DFT results

Cs2NbSbW2O12 (space group C2/m) was studied in r2SCAN meta-GGA (remark: doubtful), where its average electron effective mass equals 2.36 m₀.
Within DFT (PBE), Zn7HgS8 (space group Pm, #6) is found to have an average electron effective mass of 0.16 m₀.
TaRb2CsO8 (space group I-42m, #121) was studied in DFT-LDA, where its average electron effective mass equals 1.10 m₀.
Ge4SnSiN8 (space group Pm, #6) was studied in PBE+D3(BJ), where its average electron effective mass equals 0.26 m₀.
TiHf2S3Se3 (space group Cm, #8) was studied in r2SCAN+D3(BJ), where its average electron effective mass equals 0.56 m₀.
GaIn3Se3S (space group Pm, #6) was studied in r2SCAN+D3(BJ), where its average electron effective mass equals 0.14 m₀.
Within PBEsol+D3, CdPbTe2 (space group R3m, #160) is found to have an average electron effective mass of 0.28 m₀.
SnZrBa2O6 (space group Fm-3m, #225) was studied in DFT (PBEsol), where its average electron effective mass equals 0.46 m₀.